First-principles data

DFT (PBE) predicts that a two-dimensional (2D) nanosheet of ordered YCI₀.₅Br₀.₅ (+3% uniaxial strain in its plane, at right angles to a shortest lattice vector) has a transverse in-plane strain ε_trans of -0.251 %.
DFT (PBEsol) predicts that Au4InAg (R3) (-1% biaxial strain in the (0001) plane) has a volume of 17.5 Å3/atom.
DFT (PBEsol) gives ordered PtNiGe₀.₅Si₁.₅ (Pm) a unit-cell parameter a of 5.321 Å, a lattice parameter b of 3.506 Å, a c-axis lattice parameter of 5.892 Å, a theoretical density of 10.04 g/cm^3, an average nearest-neighbor distance of 2.347 Å and a β (conventional cell) of 90.26 °.
r2SCAN meta-GGA predicts that Pb₂WO₅ (C2/m) has an εs of 18.0. Measurements on Pb2WO5 (phase not stated) find a static permittivity of 16.4 (ceramic, microwave frequency).